DFT results

Mo2W2Se5Te3 [P3m1] by rev-vdW-DF2 -> mean electron effective mass 0.73 m_e